DFT results

| Formula | Space group | Theory | Remark | Computed VBM–CBM gap [eV] | observed |
|---|---|---|---|---|---|
| tetragonal Ir3 La2 Ru1 Si4 | P-4m2, tetragonal | r2SCAN | - | 0.00 | - |
| triclinic Bi4 Mg1 O8 | P-1, triclinic | HSE06 | - | 1.71 | - |
| monoclinic Ce1 O5 Pu1 | C2/c, monoclinic | r2SCAN | - | 0.75 | - |
| tetragonal F8 Ir1 K3 | I4/mmm, tetragonal | HSE06 | - | 4.64 | - |
| C10H10N4O2 | C2/c | HSE06 | - | 3.75 | - |
| monoclinic Li1 Mn3 O8 Zn2 | C2/m, monoclinic | HSE06 | - | 1.85 | - |
| monoclinic Al1 Cs1 Li1 Sb2 | C2/m, monoclinic | HSE06 | - | 0.00 | - |
| monoclinic F8 Ge1 Sn2 | C2/m, monoclinic | HSE06 | - | 4.91 | - |
| SrAl4O7 | C2/c | HSE06 | - | 5.55 | SrAl4O7 (C2/c): optical gap 5.11 eV (powder, doped with 15% Dy3+, combustion synthesis, UV absorption) |
| tetragonal Au1 Ge4 La2 Ni3 | P-4m2, tetragonal | r2SCAN | - | 0.00 | - |
| tetragonal Ca2 La1 Sn1 | P4/mmm, tetragonal | r2SCAN | - | 0.00 | - |
| orthorhombic Ba1 Ni1 O5 Tm2 | Pnma, orthorhombic | HSE06 | 4f levels left out | 3.40 | - |
| monoclinic Li1 Se4 V2 | C2/m, monoclinic | HSE06 | - | 0.00 | - |
| cubic Gd1 Li1 Ni1 Sn1 | F-43m, cubic | HSE06 | - | 0.56 | - |
| ErSb2O4Cl | P4/mmm | HSE06 | 4f levels left out | 1.76 | - |
| PdTe5 | P2/m | HSE06 | - | 0.00 | - |
| cubic Cd1 Cl8 Cs6 | Fm-3m, cubic | HSE06 | - | 5.21 | - |
| tetragonal Al1 Cu3 Pd4 | I4/mmm, tetragonal | r2SCAN | - | 0.00 | - |
| monoclinic Fe1 Ge2 Mg1 O6 | P2_1/c, monoclinic | HSE06 | - | 1.90 | - |
| orthorhombic La1 Pt10 Sr1 | Pmmm, orthorhombic | r2SCAN | - | 0.00 | - |
| LiSrPuBr6 | P-31c | HSE06 | - | 3.43 | - |
| MgRuSbO6 | P42nm | HSE06 | - | 1.90 | - |
| orthorhombic As4 Sn1 Sr3 | Pnma, orthorhombic | r2SCAN+rVV10 | - | 0.89 | - |
| TlAuPaTe4 | P21/m | HSE06 | - | 0.00 | - |
| triclinic C15H18N4 | P-1, triclinic | HSE06 | - | 2.31 | - |
| monoclinic Ge3 La6 S2 Te1 | C2/m, monoclinic | HSE06 | - | 0.00 | - |
| trigonal Ta1 W2 | P-3m1, trigonal | r2SCAN | - | 0.00 | - |
| Ni3Pd4 | C2/m | HSE06 | - | 0.00 | - |
| Ba4RhIn | C2/c | r2SCAN | - | 0.00 | - |
| orthorhombic P1 S1 Y1 | Pnma, orthorhombic | HSE06 | - | 0.32 | - |
| orthorhombic Ru7 V3 | Immm, orthorhombic | r2SCAN | - | 0.00 | - |
| Ba2NdMoO6 | C2/m | HSE06 | 4f levels left out | 1.26 | - |